{"formula": "Zr8ON6", "sg": "Fm-3m", "xc": "r2SCAN meta-GGA", "net magnetization [Bohr magnetons per atom]": 0.0}
{"formula": "Ba2HgB2O6", "sg": "Pbcn", "xc": "r2SCAN0", "net magnetization [Bohr magnetons per atom]": 0.0}
{"formula": "Ge2SeS", "sg": "R-3m", "xc": "HSE06 hybrid DFT", "net magnetization [Bohr magnetons per atom]": 0.0}
{"formula": "GaMoSi", "sg": "Fdd2", "xc": "r2SCAN meta-GGA", "net magnetization [Bohr magnetons per atom]": 0.0}
{"formula": "K6Hf2TiTe6Cl3", "sg": "P-31m", "xc": "r2SCAN+rVV10", "remark": "the magnetic order is undecided", "net magnetization [Bohr magnetons per atom]": 0.0}
{"formula": "VLiCl6", "sg": "R-3", "xc": "r2SCAN+rVV10", "net magnetization [Bohr magnetons per atom]": 0.0}
{"formula": "YTlS2", "sg": "R-3m", "xc": "r2SCAN meta-GGA", "net magnetization [Bohr magnetons per atom]": 0.0}
{"formula": "NiLuSi", "sg": "Pnma", "xc": "r2SCAN meta-GGA", "net magnetization [Bohr magnetons per atom]": 0.0}
{"formula": "Ru4ThAs10P2", "sg": "C2/m", "xc": "DFT (PBEsol)", "net magnetization [Bohr magnetons per atom]": 0.0}
{"formula": "CsNa3Ga4Sb16", "sg": "Pm", "xc": "r2SCAN+rVV10", "net magnetization [Bohr magnetons per atom]": 0.0}
{"formula": "Sc3ON", "sg": "R-3", "xc": "r2SCAN meta-GGA", "remark": "the magnetic order is undecided", "net magnetization [Bohr magnetons per atom]": 0.3}
{"formula": "ZnNi2Nb", "sg": "Pmmn", "xc": "r2SCAN meta-GGA", "net magnetization [Bohr magnetons per atom]": 0.2}
{"formula": "Cd2MgSb2", "sg": "P-3m1", "xc": "r2SCAN+rVV10", "net magnetization [Bohr magnetons per atom]": 0.0}
{"formula": "Ir2SnPbO6", "sg": "P63/m", "xc": "HSE06 hybrid DFT", "net magnetization [Bohr magnetons per atom]": 0.0}
{"formula": "Al4O11As2", "sg": "R32", "xc": "r2SCAN+D4", "net magnetization [Bohr magnetons per atom]": 0.0}
{"formula": "Os4HfMgSc4", "sg": "P4/m", "xc": "r2SCAN meta-GGA", "net magnetization [Bohr magnetons per atom]": 0.0}